Computed values

Task: estimate the HSE06 result for Cu2SiSe3 (Cmc21).
Answer: strong-absorption onset (α = 10 μm⁻¹) 2.574 eV, reflectance at 589 nm 26.24 %, refractive index at a wavelength of 589 nm 3.097, k at 589 nm 0.090, refractive index at a wavelength of 193 nm 2.292 and k at 193 nm 1.619

Q: What does LDA give for BaSe (P63/mmc)?
A: The G_VRH is 21.57 GPa, the Hill-averaged Young's modulus is 55.29 GPa, the C11 is 61.32 GPa, the C12 is 32.16 GPa and the C13 is 25.80 GPa.